{"formula": "RbKSn2", "sg": "I41/acd", "case": "(112) surface", "xc": "r²SCAN+rVV10", "remark": "may be polar", "surface energy [J/m²]": 0.34}
{"formula": "Tc2Ga3Si", "sg": "P4mm", "xc": "r2SCAN", "shear modulus [GPa]": 105, "Young's modulus [GPa]": 264}
{"formula": "indium molybdenum oxide (In2MoO6)", "sg": "No. 150", "case": "(10-10) slab", "xc": "r2SCAN", "surface energy [J/m²]": 1.10}
{"formula": "cobalt copper aluminum germanide (Co21Cu6Al25Ge2)", "sg": "No. 65", "xc": "r2SCAN", "bulk modulus [GPa]": 170}
{"formula": "L10 RhV", "xc": "r2SCAN", "formation energy [eV per atom]": -0.40}
{"formula": "tin antimonide (Sn3Sb4)", "sg": "No. 166", "xc": "r²SCAN+rVV10", "formation energy [eV per atom]": 0.00}
{"formula": "Ca8Ge15HgO40", "sg": "No. 1", "xc": "r²SCANh", "formation energy [eV per atom]": -2.17}
{"formula": "scandium copper antimonide (ScCuSb)", "sg": "No. 186", "case": "elements: metals", "xc": "PBEsol", "remark": "another defect is cheaper", "energy of the cheapest swap of two unlike atoms [eV]": 2.77}